HgZnTe2 (space group P-4m2), hole self-trapping | r2SCAN+rVV10 (remark: no self-trapped carrier was found) | polaron stabilization energy: 0.00 eV
Co3InSnS2 (space group R-3m), electron self-trapping | r2SCAN meta-GGA (remark: no self-trapped carrier was found) | polaron stabilization energy: 0.00 eV
Rb2Cu2TiS4 (space group P42/mcm), self-trapped hole | r2SCAN meta-GGA (remark: no self-trapped carrier was found) | polaron stabilization energy: 0.00 eV
MgZnS2 (space group Pmc21), hole self-trapping | r2SCAN meta-GGA (remark: no self-trapped carrier was found) | polaron stabilization energy: 0.00 eV
RhSbAs (space group P21/c), hole self-trapping | r2SCAN meta-GGA (remark: no self-trapped carrier was found) | polaron stabilization energy: 0.00 eV
Ga3Al2P3S3 (space group Pmm2), electron self-trapping | r2SCAN meta-GGA (remark: no self-trapped carrier was found) | polaron stabilization energy: 0.00 eV
SrGaTaO5 (space group C2/c), self-trapped electron | r2SCAN meta-GGA | polaron stabilization energy: 0.14 eV | energy level below the conduction band minimum: 0.72 eV | energy cost of the lattice distortion: 0.58 eV
MgTiIrAl (space group F-43m), electron self-trapping | r2SCAN meta-GGA (remark: no self-trapped carrier was found) | polaron stabilization energy: 0.00 eV